Computed values

## monoclinic CuSc₃O₅ [#15]
r2SCAN+U results
density: 4.36 g/cm³
energy above competing phases: 99 meV/atom

## cubic thallium monosulfide (TlS) [#225]
PBEsol results
density: 8.38 g/cm³
energy above competing phases: 10 meV/atom
states at Fermi level: 0.56 per eV per atom
experiment: TlS (tetragonal, I4/mcm): density = 7.61 g/cm³

## rhombohedral Sn₃Ta₄O₁₃ [#146]
r2SCAN results
density: 7.18 g/cm³
cohesive energy: 6.50 eV/atom

## CaOs3PdSb12 [R-3]
r2SCAN results
density: 8.76 g/cm³
cohesive energy: 3.86 eV/atom
states at Fermi level: 0.002 per eV per atom

## tetragonal MgZn₂As₂ [#137]
r2SCAN results
density: 4.76 g/cm³
energy above competing phases: 24 meV/atom
cohesive energy: 2.49 eV/atom

## monoclinic RbMn₄O₈ [#8]
r2SCAN results
density: 5.08 g/cm³
energy above competing phases: 5 meV/atom
cohesive energy: 4.88 eV/atom

## rhombohedral CaTiTa₃V₂Co₂Ru₄Sb₇ [#160]
PBEsol results
density: 9.13 g/cm³
energy above competing phases: 45 meV/atom

## tetragonal YThSb₂ [#141]
r2SCAN+rVV10 results
density: 7.57 g/cm³
energy above competing phases: 7 meV/atom
cohesive energy: 5.29 eV/atom
states at Fermi level: 0.43 per eV per atom

## tetragonal RuOs₂Al₂Ge₃ [#118]
r2SCAN results
density: 10.55 g/cm³
cohesive energy: 5.48 eV/atom

## BaY2ReIrH12 [R3m]
r2SCAN results
density: 6.03 g/cm³
energy above competing phases: 124 meV/atom
cohesive energy: 3.60 eV/atom

## monoclinic K₂GaAlSn₄ [#4]
r2SCAN results
density: 4.61 g/cm³
energy above competing phases: 3 meV/atom
cohesive energy: 2.86 eV/atom

## monoclinic KSe₃ [#12]
r2SCAN results
density: 3.77 g/cm³
energy above competing phases: 100 meV/atom
cohesive energy: 2.61 eV/atom
states at Fermi level: 0.21 per eV per atom

## orthorhombic AgAsSe [#62]
r2SCAN results
density: 5.66 g/cm³
energy above competing phases: 31 meV/atom
cohesive energy: 2.84 eV/atom
states at Fermi level: 0.07 per eV per atom

## cubic AlTa₃N₄ [#221]
r2SCAN results
density: 12.57 g/cm³
energy above competing phases: 570 meV/atom
cohesive energy: 6.68 eV/atom
states at Fermi level: 0.44 per eV per atom

## rhombohedral Ag₂Sc₃AsTe₄ [#166]
r2SCAN results
density: 6.19 g/cm³
energy above competing phases: 28 meV/atom
cohesive energy: 4.02 eV/atom
states at Fermi level: 0.04 per eV per atom

## orthorhombic KW₂N₄ [#25]
r2SCAN results
density: 7.37 g/cm³
energy above competing phases: 280 meV/atom
cohesive energy: 5.42 eV/atom
states at Fermi level: 0.17 per eV per atom

## monoclinic Sc₂Ti₂O₇ [#8]
r2SCAN results
density: 3.65 g/cm³
cohesive energy: 6.89 eV/atom

## monoclinic CuAsTe₂ [#12]
r2SCAN+rVV10 results
density: 6.04 g/cm³
cohesive energy: 3.02 eV/atom

## orthorhombic Cs₉In₅As₈ [#68]
r2SCAN+rVV10 results
density: 4.90 g/cm³
cohesive energy: 2.63 eV/atom

## cubic germanium(IV) nitride (Ge₃N₄) [#215]
r2SCAN results
density: 5.57 g/cm³
cohesive energy: 4.38 eV/atom
experiment: Ge3N4 (phase not stated): density = 5.25 g/cm³ (300 K)

## monoclinic Cu₂ZnSiSe₂S₂ [#5]
r2SCAN results
density: 4.73 g/cm³
energy above competing phases: 10 meV/atom
cohesive energy: 3.69 eV/atom

## Li3PbBi3ZnCl16 [P2]
r2SCAN+rVV10 results
density: 4.30 g/cm³
energy above competing phases: 26 meV/atom
cohesive energy: 3.06 eV/atom

## orthorhombic Sr₂CuAlO₅ [#46]
r2SCAN results
density: 4.94 g/cm³
energy above competing phases: 61 meV/atom
cohesive energy: 5.29 eV/atom
states at Fermi level: 0.13 per eV per atom

## 1T-palladium disulfide [#164]
optB86b-vdW results
density: 5.49 g/cm³
energy above competing phases: 50 meV/atom
states at Fermi level: 0.34 per eV per atom
experiment: PdS2 (Pbca): density = 4.75 g/cm³

## YMgO [Cmce]
r2SCAN results
density: 3.41 g/cm³
energy above competing phases: 66 meV/atom
cohesive energy: 5.02 eV/atom
states at Fermi level: 0.17 per eV per atom

## tetragonal strontium disilicide (SrSi₂) [#131]
r2SCAN results
density: 3.46 g/cm³
energy above competing phases: 47 meV/atom
cohesive energy: 4.09 eV/atom
states at Fermi level: 0.25 per eV per atom
experiment: SrSi2 (phase not stated): density = 3.35 g/cm³ (cubic)

## monoclinic HgBe₄I₁₀ [#12]
r2SCAN results
density: 4.23 g/cm³
energy above competing phases: 16 meV/atom
cohesive energy: 2.47 eV/atom

## hexagonal CoMoTe₄ [#194]
r2SCAN+rVV10 results
density: 7.55 g/cm³
energy above competing phases: 38 meV/atom
cohesive energy: 3.71 eV/atom
states at Fermi level: 0.26 per eV per atom

## hexagonal BaBe₃O₄ [#182]
r2SCAN results
density: 4.39 g/cm³
cohesive energy: 6.04 eV/atom

## cubic Ir₃In₃Ge₄ [#229]
r2SCAN results
density: 10.91 g/cm³
energy above competing phases: -57 meV/atom
cohesive energy: 4.73 eV/atom
states at Fermi level: 0.31 per eV per atom

## Pt3Sn2Bi [Cmcm]
r2SCAN results
density: 13.48 g/cm³
energy above competing phases: 18 meV/atom
cohesive energy: 4.79 eV/atom
states at Fermi level: 0.39 per eV per atom

## rhombohedral KFe(SeO₃)₂ [#148]
r2SCAN+U results
density: 3.76 g/cm³
energy above competing phases: 35 meV/atom